Computed values

crystal, symmetry, case, functional, result
Sc4IrNi2, R-3m, "neutral Sc vacancy (7-fold site), 28-atom cell, from the pure elements", MACE-MPA-0 (machine-learned potential), formation energy E_f 2.69 eV
In8Al, I4/mmm, "(100) surface, 20.3 Å film", DFT-r2SCAN, average distance from each atom to its closest neighbor 3.131 Å; slab thickness between the outermost nuclei 18.18 Å; min. internuclear distance 3.012 Å